Simulation summary

C15H15FN4O4 (space group P-1, triclinic)
functional: r2SCAN + SOC
valence-band spin splitting: 0.00 meV
valence-band spin-splitting constant: 0.00 eV Å
spin splitting of the conduction band: 0.00 meV
k-linear conduction-band spin-splitting coefficient: 0.00 eV Å

AlTa(PO4)2(SO4) (space group Cc, monoclinic)
functional: r2SCAN + SOC
valence-band spin splitting: 0.00 meV
spin splitting of the conduction band: 15 meV
k-linear conduction-band spin-splitting coefficient: 0.12 eV Å

Ca3Hf2ZrN6 (space group C2/m, monoclinic)
functional: r2SCAN + SOC
valence-band spin splitting: 0.00 meV
valence-band spin-splitting constant: 0.00 eV Å
spin splitting of the conduction band: 0.00 meV
k-linear conduction-band spin-splitting coefficient: 0.00 eV Å

KZrSe2F (space group P21/m)
functional: r2SCAN + SOC
valence-band spin splitting: 0.00 meV
valence-band spin-splitting constant: 0.00 eV Å
spin splitting of the conduction band: 0.00 meV
k-linear conduction-band spin-splitting coefficient: 0.00 eV Å

KNa2AsS4 (space group I-42m, tetragonal)
functional: r2SCAN + SOC
valence-band spin splitting: 0.00 meV
spin splitting of the conduction band: 0.00 meV

FrHS2O7 (space group P-1, triclinic)
functional: r2SCAN + SOC
valence-band spin splitting: 0.00 meV
valence-band spin-splitting constant: 0.00 eV Å
spin splitting of the conduction band: 0.00 meV
k-linear conduction-band spin-splitting coefficient: 0.00 eV Å

C16H6O8Pb2 (space group C2/m, monoclinic)
functional: r2SCAN + SOC
valence-band spin splitting: 0.00 meV
valence-band spin-splitting constant: 0.00 eV Å
spin splitting of the conduction band: 0.00 meV
k-linear conduction-band spin-splitting coefficient: 0.00 eV Å

C4H9NO2S (space group P-1, triclinic)
functional: r2SCAN + SOC
valence-band spin splitting: 0.00 meV
valence-band spin-splitting constant: 0.00 eV Å
spin splitting of the conduction band: 0.00 meV
k-linear conduction-band spin-splitting coefficient: 0.00 eV Å